Computed values

At the mBEEF level, tetragonal GeMgS4Zn in No. 82 shows a formation energy of -0.87 eV/atom. According to TPSS, monoclinic Br4CsK2Rb in No. 10 (remark: doubtful: it includes the strain energy of another functional's geometry) has a formation energy of -1.86 eV/atom.